Simulation summary

At the PBEsol level, Cu6Fe2GeS8 in P-4m2 (remark: not the ground state) shows a cell volume per atom of 16.6 Å³/atom.
At the rev-vdW-DF2 level, cubic Laves phase Pt2Pu shows a DOS within ~0.2 eV of E_F of 2.612 states/eV per atom, a spin polarization near the Fermi level of 86.03 % and a highest spin moment of any atom of 5.122 μ_B.
According to PBEsol+SOC, Hf4Fe3Co in P4/mmm has a calculated band gap E_g of 0.00 eV.
At the HSE06 level, BiNY2 in P4/nmm, No. 129 (+2.25% shear strain between [100] and [001]) shows a calculated band gap E_g of 0.00 eV.
According to LAK, BeHg3STe3 in Pmm2, No. 25 (remark: doubtful: so small a gap may close between the k-points) has an optical transition energy (median) of 3.279 eV.
At the OFR2 level, Ti2GeN in P63/mmc shows a cell volume per atom of 12.6 Å³/atom.
At the HSE06 level, Cr3Zn3O8 in R-3m (spins up-up-down) shows a calculated band gap E_g of 0.00 eV.
According to r²SCAN, Ge2S3Sn4Te3 in P2/m, No. 10 has a unit-cell edge length a of 7.388 Å, a lattice constant b of 4.198 Å, a unit cell dimension c of 10.58 Å, a theoretical density of 5.562 g/cm3, an average nearest-neighbor distance of 2.824 Å and an interaxial angle β in the conventional cell of 90.78 deg.
At the PBEsol level, CoNi5Pt2 in I4/mmm, No. 139 (+1.5% uniaxial strain along [001]) shows a unit-cell edge length a of 3.676 Å, a unit cell dimension c of 13.91 Å, a theoretical density of 13.12 g/cm3, an average nearest-neighbor distance of 2.480 Å, a shortest Pt–X distance (X in the first shell) of 2.599 Å and a longest Pt bond length in the first coordination shell of 2.639 Å.
At the PET-OMat-S+D3(BJ) (machine-learned potential) level, Cr2S3Se in P3m1, No. 156 (+1% biaxial strain in the (0001) plane, other dimensions held) shows an E(ε) − E(0) of 2.471 meV atom⁻¹ and an average in-plane stress (σ_xx + σ_yy)/2 (tensile > 0) of 2.434 GPa.
At the SevenNet-l3i5 (machine-learned potential) level, I3InK in R-3, No. 148 shows a VRH shear modulus G of 3.55 GPa, a Young's modulus (Voigt–Reuss–Hill average) of 9.33 GPa, an elastic stiffness coefficient c11 of 12.23 GPa, an elastic stiffness coefficient c12 of 5.69 GPa, an elastic stiffness coefficient c13 of 6.86 GPa and an elastic stiffness coefficient c33 of 11.96 GPa.
At the optB88-vdW level, Pt5AgSi in P4/mmm shows an enthalpy of formation of -0.23 eV atom⁻¹.
According to SevenNet-0 (machine-learned potential), PdSiTi in P4/nmm, No. 129 (remark: without LO-TO splitting) has a maximum zone-center phonon frequency (no LO-TO splitting) of 340 cm-1.
At the MVS level, Pd8Sn3 in C2/m, No. 12 (remark: doubtful: the average over energy may be far from the value at the Fermi level itself, and can even change the other way) shows a DOS within ~0.4 eV of E_F of 0.378 states/eV per atom.
At the PET-MAD-S 1.6 (machine-learned potential) level, B4CdMg in Cm, No. 8 shows a cell volume per atom of 10.2 Å³/atom.
According to r²SCAN, BaTiO3 (barium titanate) in Amm2, No. 38 (+1.8% shear strain between [001] and [010]) has an E(ε) − E(0) of 0.246 meV atom⁻¹ and a shearing stress (τ) of 0.327 GPa.